DFT results

Au3 Cu4 Pd1 (Pmma, No. 51) by r2SCAN meta-GGA -> volume per atom 14 Å³ per atom
Ag3 F6 Ge1 I2 (C2/m, No. 12) by r2SCAN meta-GGA -> real dielectric function ε1(633 nm) 2.5, imaginary part of the relative permittivity at 633 nm 0.76
Cr4 Ru1 V5 (P4/mmm, No. 123) by r2SCAN meta-GGA -> net spin moment 0.2 μB per atom
Br2 Cl6 K1 (C2/c, No. 15) by HSE06 hybrid DFT -> largest unsigned sphere-projected magnetic moment among chlorine sites 0.20 μB, largest unsigned sphere-projected magnetic moment among bromine sites 0.12 μB
Cs2 I4 Na1 Tl1 (P2/m, No. 10) by r2SCAN+rVV10 shifted to the HSE06 gap -> static index of refraction (electronic only) 1.89, electronic part of the relative permittivity (εel) 3.57, 589 nm refractive index 1.95, optical anisotropy Δn in the long-wavelength limit 0.023, birefringence at 589 nm 0.029, Abbe number (νd) 19
In1 Nb1 Ni1 (I4mm, No. 107) by r2SCAN meta-GGA -> Ni NQCC (absolute value) 7.73 MHz, frequency of the uppermost Ni NQR line 3.87 MHz, In-site Vzz -7.79 ×10²¹ V/m², asymmetry parameter η of the In EFG tensor 0.00, In NQCC (absolute value) 145 MHz, frequency of the uppermost In NQR line 24.2 MHz
Al1 Au3 Ga1 (Pmmn, No. 59) by r2SCAN meta-GGA -> N_5d(EF) of Au in states/(eV·Au atom) 0.072, N_4s(EF) of Ga in states/(eV·Ga atom) 0.091, N_4p(EF) of Ga in states/(eV·Ga atom) 0.34, N_3p(EF) of Al in states/(eV·Al atom) 0.26
Ni11 Zr9 (I4/m, No. 87) by r2SCAN meta-GGA -> ε2 at 0.5 eV excluding the intraband (Drude) term 92, ε2 at 0.75 eV excluding the intraband (Drude) term 56, ε2 at 1 eV excluding the intraband (Drude) term 39, ε2 at 1.25 eV excluding the intraband (Drude) term 28, ε2 at 1.5 eV excluding the intraband (Drude) term 23, ε2 at 2 eV excluding the intraband (Drude) term 20
Remeika phase Sm3Rh4Sn13 by r2SCAN meta-GGA -> ħω_p (intraband, unscreened) 1.94 eV, lowest-energy plasmon 14.55 eV, fraction of incident sunlight absorbed by an opaque specimen 39 %, daylight transmission at 10 nm thickness 15 %, average interband dielectric loss factor ε″ over the 800–2500 nm band 49
Co2 Si1 Zn1 (Fm-3m, No. 225) by r2SCAN meta-GGA -> fractional change in magnetic moment per fractional change in volume 2.76, hydrostatic bulk modulus 211 GPa
Ga1 Pt1 V4 (Cmc21, No. 36) by r2SCAN meta-GGA -> density of states at the Fermi level 0.65 per eV per atom
C5H9ErN2O8 (C2221, No. 20) by r2SCAN+rVV10 (remark: 4f levels left out) -> E_above_hull 123 meV/atom, crystallographic density Dx 2.61 g/cm^3